First-principles data

[HSE06+D3(BJ)] BiSb3S2Se4 in No. 6 (remark: doubtful: the gap is so narrow that the bands may be inverted): average electron effective mass = 0.10 m₀
[PBEsol] La8As3Se5 in No. 166: electronic density of states near the Fermi level (within about 0.4 eV) = 0.482 states/eV per atom
[HSE06] SnCoGe in F-43m, (110) surface, 10.4 Å film (remark: doubtful: it includes the strain energy of another functional's geometry): surface formation energy = 1.09 J/m^2
[PBEsol] W-Ir compound WIr8 in No. 139, (001) facet, 5.8 Å film: workfunction = 5.35 eV
[LDA] PdNi5 in P-3m1, (10-10) surface, 8.8 Å film: calculated VBM–CBM gap = 0.00 eV
[r2SCAN+D4] In3AlP3As in No. 25, neutral vacant aluminum site (Va_Al), 32-atom cell, from the pure elements: E_f = 5.32 eV
[r²SCAN] La-Ru-Sn compound LaRuSn in No. 12, (001) facet, 5.0 Å film: mean nearest-neighbour (NN) spacing = 2.466 Å, extent of the slab's atomic coordinates along the surface normal = 3.023 Å, separation of the closest pair of atoms = 2.338 Å
[r²SCAN] titanium tungsten niobium oxide (TiW2NbO8) in No. 65: heat of formation = -2.53 eV atom⁻¹
[vdW-DF-C09] Mg-Rh-Pd-Zn compound MgRhPdZn in No. 216, (110) facet, 4.3 Å film (remark: doubtful: it includes the strain energy of another functional's geometry): surface formation energy = 1.87 J/m^2
[EAM (force field)] Ta-W-Mo compound Ta3W2Mo2 in No. 2, (100) facet, 8.1 Å film: surface formation energy = 2.70 J/m^2
[r²SCAN] Cr-Co-Ni-Pt compound Cr2Co2Ni3Pt in No. 69 (remark: doubtful): G_VRH = 72.52 GPa, polycrystalline Young's modulus (Hill) = 182.5 GPa, highest Γ-point phonon frequency of the simulation cell = 311.4 cm-1, formation energy referenced to the P4/mmm phases of CrCoPt2 and CrCoNi2 = 10.54 meV atom⁻¹, Voigt-Reuss-Hill Poisson ratio ν_VRH = 0.258, longitudinal wave velocity of the polycrystalline aggregate = 4.605 km s⁻¹
[HSE06] HgGeSe in No. 156: calculated VBM–CBM gap = 0.00 eV
[r²SCAN] Sn4SO2Se3Te2 in No. 6: electronic density of states near the Fermi level (within about 0.4 eV) = 0.175 states/eV per atom
[PBEsol] CsRbH2Br2Cl2 in No. 5: G_VRH = 5.36 GPa, polycrystalline Young's modulus (Hill) = 13.97 GPa, highest Γ-point phonon frequency of the simulation cell = 1259 cm-1, formation energy referenced to the I422 phases of CsRbH2Cl4 and CsRbH2Br4 = -2.401 meV atom⁻¹, Voigt-Reuss-Hill Poisson ratio ν_VRH = 0.303, longitudinal wave velocity of the polycrystalline aggregate = 2.463 km s⁻¹
[PBEsol+SOC] Pr-Ag-Pb compound PrAgPb in No. 186 (remark: not the ground state): total magnetic moment per atom = 0.70 μB per atom
[PBEsol+DMFT] Sc-Ti-Ir-Ni compound ScTiIrNi in No. 216, (110) facet, 10.9 Å film: max. long-lived d moment (PM state) = 0.221 Bohr magnetons, max. instantaneous d moment = 1.626 Bohr magnetons, effective mass enhancement = 1.223
[LDA] calcium manganese nickel arsenide (Ca2MnNi3As4) in No. 21, bismuth at the arsenic position (Bi_As) (site 1 of 3), 1 in 12: electronic density of states near the Fermi level (within about 0.4 eV) = 0.504 states/eV per atom, spin polarization P close to the Fermi level = 5.43 %, total magnetic moment per cell = 10.49 Bohr magnetons, maximum local spin moment = 3.553 Bohr magnetons
[r²SCAN] Ti-Ag-Al compound TiAgAl3 in No. 160, neutral aluminum-on-titanium antisite defect (Al_Ti), 35-atom cell: electronic density of states near the Fermi level (within about 0.4 eV) = 0.454 states/eV per atom
[r²SCAN] lithium antimonide (Li3Sb) in No. 71 (remark: doubtful): static εr = 21.7
[optB86b-vdW] Ta-Ni compound TaNi in No. 129, (001) facet, 17.3 Å film: calculated VBM–CBM gap = 0.00 eV
[MVS] CaGe2O5 in Pbam, Ga substituting for Ge (5-fold site), 1 in 8: total magnetic moment per cell = 0.998 Bohr magnetons, maximum local spin moment = 0.200 Bohr magnetons
[MACE-MPA-0 (machine-learned potential)] BaSr4Ca8 in C2/m, (100) surface, 6.3 Å film: surface formation energy = 0.39 J/m^2
[r²SCAN] cesium rubidium thallium iodide (CsRbTl2I4) in No. 10, neutral cesium-on-rubidium antisite defect (Cs_Rb), 32-atom cell: mean outward displacement of first-shell atoms from the defect site = 0.097 Å, maximum atomic displacement in the host lattice = 0.105 Å
[HSE06] V2Ru in P-3m1, (11-20) surface, 10.3 Å film: workfunction = 4.48 eV